We ran r2SCAN meta-GGA on a Ga atom (neighbours O at 1.80, 1.84 and 1.92 Å; H at 1.59 Å; nearest metal Ga at 2.79 Å; 1.59 Å from the defect) at an O vacancy holding one H (charge -1; as H on metal; the missing O was bonded to 1 In and 2 Ga; nearest metals Ga at 1.9 Å, In at 2.0 Å, Ga at 2.5 Å, Zn at 2.7 Å and In at 3.1 Å) in amorphous In-Ga-Zn oxide (In:Ga:Zn = 1:2:1) (remark: not checked against measurements; a learned potential made the glass; metals trap two of the electrons, and in HSE06 such forms are almost never as stable as charge +1; includes a lasting rearrangement of the glass; without the cell's charged background, about 0.2 eV higher per unit of positive charge; with the core hole its sign may differ) and found that its initial-state Ga 1s core-level shift (CLS) from the mean Ga binding energy in the defect-free film is 0.39 eV and its initial-state Ga 1s core-level binding energy shift relative to the same atom in the defect-free structure is 0.17 eV.
When the reaction SiH2(g) → SiH2* (addition to dangling bonds; one Si atom bonds to the bare site) at a bare Si atom on otherwise H-covered 3C-SiC(001)-2×1 (H* on an Si next to the site, 1.52 nm² cell) is calculated with r2SCAN+rVV10 (remark: this method missed its lab check on barriers; no saddle was found), the E_a (relative to the path's starting point) is 0.00 eV.
When one Si atom on free-standing monolayer h-BN with a vacancy cluster of one B and its three nearest neighbours is calculated with r2SCAN+rVV10 (remark: bonds of the sheet break open; only between two bound sites, not for getting free; leaving the opening costs more), the zero-point-energy correction to the through-sheet barrier measured from the adsorption minimum is -0.01 eV.
We ran RPBE on rescaled r2SCAN geometries on the C-O pair (interstitial C and interstitial O) in ruthenium monoaluminide (Pm-3m, No. 221) (CsCl-type, 108 sites, 4.21 Å separation, no host atom shared as a neighbour, C surrounded by 2 Al and 4 Ru, O by 2 Al and 2 Ru) (remark: not checked against measurements) and found that its binding energy (positive for attraction) is 0.004 eV.
We ran r2SCAN on r2SCAN+rVV10 geometries on reacted SiI4 (split into I3Si (on O) and I (on Hf)) on amorphous HfO2 with 6.7 OH per nm² (coverage 0.84 per nm²) (remark: one small patch, and a learned potential made the glass; other products may be lower) and found that its vacuum level (VL) shift due to the adsorbate, referenced to the adsorbate-free surface is 0.50 eV.
When the oxidative addition reaction Mo(CH2CHCHCH2)2 + H2 → MoH2(CH2CHCHCH2)2 in the gas phase is calculated with PBE0-D3(BJ)//ωB97X-D3(BJ) (remark: the same calculation in ωB97M-V missed its lab check on transition metals' reaction enthalpies), the enthalpy change of the reaction at 298 K is -107.0 kJ mol⁻¹.
We ran optB88-vdW//rev-vdW-DF2 on the surface reaction Rh(MeNC(Me)NMe)(CO)2(a) → Rh(CH3NC(CH3)NCH2)(CO)2(a) + H(a) on Rh(111) with a preadsorbed Al density of 11.4 nm⁻² (1.57 nm² cell, Me-amd: N,N'-dimethylacetamidinate) (remark: the same calculation in rev-vdW-DF2 missed its lab check on clean surfaces' barriers; the layer has a lower arrangement that the search missed; the surface itself rearranges; the search may have missed a lower arrangement of the layer; it binds differently on the clean surface) and found that its ΔE_TS relative to the clean surface (gas-phase reference for both) is -0.08 eV.
When the reaction Si2Cl6* → 2 SiCl3* on Si-terminated NbSi2(10-12) precovered with 5.2 Br per nm² (1.53 nm² cell) is calculated with harmonic transition-state theory on rev-vdW-DF2 (remark: this method missed its lab check on clean surfaces' barriers; the surface itself rearranges; the barrier may be too low, as DFT didn't follow the whole path; may be too fast, as any rise to the separated fragments isn't counted), the log10 of the forward rate coefficient in s⁻¹ at 200 °C is -3.5, the log10 of the forward rate coefficient in s⁻¹ at 300 °C is -0.7 and the log10 of the forward rate coefficient in s⁻¹ at 400 °C is 1.3.
When the reaction SiHCl3* → SiHCl2* + Cl* on Si-terminated TaSi2(10-12) precovered with 17.7 Ta per nm² (1.53 nm² cell) is calculated with harmonic transition-state theory on r2SCAN+rVV10//rev-vdW-DF2 (remark: the same calculation in rev-vdW-DF2 missed its lab check on clean surfaces' barriers; the layer has a lower arrangement that the search missed; the saddle is mainly another motion than the bond's breaking; further bonds break past the saddle), the base-10 logarithm of the reactive sticking coefficient at 300 °C is 0.0.
When an O atom (bonded to 4 In at 2.00 to 2.53 Å) in In2O3 in the amorphous state (non-defective cell, melt-quench realization 6) is calculated with HSE06 on r2SCAN geometries (remark: such values missed their lab check; a learned potential made the glass), the ¹⁷O C_Q is 3.93 MHz.
When an In atom (bonded to 5 O at 2.05 to 2.39 Å) in amorphous In-Ga-Zn oxide (In:Ga:Zn = 1:4:1) (defect-free, quenched sample 8) is calculated with HSE06 on r2SCAN geometries (remark: such values missed their lab check, which had only other elements; a learned potential made the glass), the ¹¹⁵In C_Q is -208 MHz.
When an O atom (neighbours Zn at 1.99 Å (which has 4 O), In at 2.15 Å (5 O), In at 2.15 Å (5 O), In at 2.17 Å (6 O); 2.56 Å from the defect) at an O vacancy (charge 0; the missing O was bonded to 4 In; nearest metals In at 1.8 Å, In at 2.1 Å, In at 2.4 Å, In at 2.6 Å and In at 3.8 Å) in amorphous InGaZnO_x (In/Ga/Zn molar ratio 3/1/1) is calculated with HSE06 ΔSCF on r2SCAN geometries (remark: not checked against measurements; a learned potential made the glass), the XPS chemical shift ΔE_b of the O 1s level relative to its mean in the defect-free film is 0.10 eV.
When a surface O atom (bonded to H and Si, and to In of the adsorbate; 0.1 Å above the adsorbate-free surface's top heavy atom) beside intact adsorbed InMe2(OiPr) on α-cristobalite SiO2(101) surface with 4.9 single silanol groups per nm² (adsorption density 0.61 nm⁻²) is calculated with r2SCAN on r2SCAN+rVV10 geometries (remark: at best metastable, as a reacted form is lower), the Bader effective charge of oxygen in the ground state is -1.47 e and the final-state partial charge on O from Bader analysis, including the charge of the core hole is -0.93 e.
When O-site C neighboring Zr-site Ta in monoclinic zirconium oxide (P2_1/c, No. 14) (charge 0, spin 1/2, on the O site with 4 Zr at a mean 2.21 Å, about C1 symmetry, nucleus: O with 4 Zr at 2.15 to 2.27 Å, 2.76 Å from the atom with the most spin) is calculated with PBEsol on HSE06 geometries (remark: this charge is never the stable one), the ¹⁷O isotropic hyperfine coupling constant is -3.74 MHz, the anisotropic ¹⁷O hyperfine coupling constant b (A∥ = a + 2b) is -3.91 MHz, the ¹⁷O C_Q is -0.66 MHz and the net spin within the atom's Voronoi cell is 0.025 electrons.
When the reaction Pt(CH3)3(Cp)* → Pt(CH2)(CH3)2(Cp)* + H* on Si-terminated PtSi(011) (axes b < a < c) precovered with 17.7 Pt per nm² (1.58 nm² cell) is calculated with harmonic transition-state theory on RPBE//rev-vdW-DF2 (remark: an adsorbed state may be short-lived; the barrier may be far too high, as the path may not begin at the reactant's lowest pose; may be too fast, as any rise to the separated fragments isn't counted), the log10 of the forward rate coefficient in s⁻¹ at 200 °C is 7.8, the log10 of the forward rate coefficient in s⁻¹ at 300 °C is 8.8 and the log10 of the forward rate coefficient in s⁻¹ at 400 °C is 9.5.
We ran PBE0-D3(BJ) on r2SCAN+rVV10 geometries on the reaction Si-O + H2S → Si-SH + H-O of one molecule with one Si-O bond in Si2N2O in the amorphous state (single typical site: bond length 1.64 Å, Si under attack with 1 O and 3 N neighbors, departing O with 2 Si neighbors and a bond angle of 114°) (remark: a learned potential made the glass) and found that its calculated band gap E_g at Γ of the pristine host (no molecule present) is 4.96 eV and its calculated Γ–Γ gap of the periodic cell at the reactant-complex geometry is 5.10 eV.